compound; space group; functional; result
Li2Sn(OH)6; P21/c; r2SCAN shifted to the HSE06 gap; "onset of direct absorption at 1 per μm 6.30 eV; calculated onset above band gap 0.38 eV; onset of direct absorption at 10 per μm 6.90 eV; direct absorption at 589 nm 0.00 per μm; efficiency of an ideal solar cell 0.5 μm thick by direct absorption 0.0 %"
Sr4AgN; No. 14; DFT-r2SCAN; formation energy -0.33 eV per atom
BaAgF4; I4/mcm; DFT-HSE06; calculated least direct gap 3.17 eV
Hf7B6C3; No. 65; DFT-r2SCAN; "colour CIELAB (L*) 75; colour CIELAB (a*) 0.00; colour CIELAB (b*) 2; colour CIELAB (C*) 2"
Cs2Tl3InI6; C2/m; r2SCAN+rVV10; "quadrupole coupling size (In) 32.1 MHz; highest NQR line (In) 5.33 MHz"
NiSi4P4; No. 1; DFT-r2SCAN; "elastic constant (C24) 31.1 GPa; elastic constant (C25) -10.5 GPa; elastic constant (C26) -8.8 GPa; elastic constant (C34) -6.8 GPa; elastic constant (C35) 21.3 GPa; elastic constant (C36) 7.1 GPa"
C18H18CoN4O6; No. 2; r2SCAN+rVV10 shifted to the HSE06 gap; "refractive index at long wavelengths 1.73; electronic permittivity 3.00; refractive index at 589 nm 1.77; birefringence at long wavelengths 0.289; birefringence at 589 nm 0.315; Abbe number 24"
Mg14AlCrO16; No. 47; r2SCAN+U; "electron mass (along a) 0.53 m_e; electron mass (along b) 0.77 m_e; electron mass (along c) 0.78 m_e"
Cs3RbAu4; No. 47; DFT-r2SCAN; "electron mass (along c) 0.24 m_e; electron mass (along b) 0.25 m_e; electron mass (along a) 0.49 m_e"
AgCuFeO4; C2/m; r2SCAN+U; "gap slope with pressure -13.3 meV/GPa; calculated gap slope with log volume 1.48 eV; calculated least direct gap slope with log volume 1.19 eV; log moment slope with log volume 0.12; hydrostatic bulk modulus 111 GPa"
RbCrSn2Cl8; No. 2; r2SCAN+U+rVV10; "mean Bader basin volume (Rb) 28.4 Å³; mean Bader basin volume (Cr) 9.1 Å³; mean Bader basin volume (Sn) 23.7 Å³; mean Bader basin volume (Cl) 30.7 Å³"
Ni5(SeO3)4Br2; No. 2; r2SCAN+U; "hole mass (at 8° from b) 2.8 m_e; hole mass (at 18° from the normal to the ab plane) 6.6 m_e; hole mass (at 9° from the normal to the bc plane) 13 m_e"
RbCr4TiSe8; No. 12; DFT-r2SCAN; "electrons per atom (filled shells, Rb 4p) 6.0; band centre from the Fermi level (filled shells, Rb 4p) -12.23 eV; electrons per atom (filled shells, Cr 3d) 4.7; band centre from the Fermi level (filled shells, Cr 3d) -2.90 eV; electrons per atom (filled shells, Ti 3d) 2.7; band centre from the Fermi level (filled shells, Ti 3d) -2.79 eV"
La2NbRh4As3; No. 115; DFT-r2SCAN; "reflectance (450 nm) 49 %; reflectance (550 nm) 48 %; reflectance (633 nm) 48 %; reflectance (650 nm) 48 %"
Sc3TaIr4; No. 139; DFT-r2SCAN; "colour CIELAB (L*) 71; colour CIELAB (a*) 6; colour CIELAB (b*) 5; colour CIELAB (C*) 8"
SrZnAl; No. 187; DFT-r2SCAN; "electrons per atom (filled shells, Zn 3d) 10; band centre from the Fermi level (filled shells, Zn 3d) -7.25 eV; electrons per atom (filled shells, Al 3p) 3.2; band centre from the Fermi level (filled shells, Al 3p) -1.53 eV"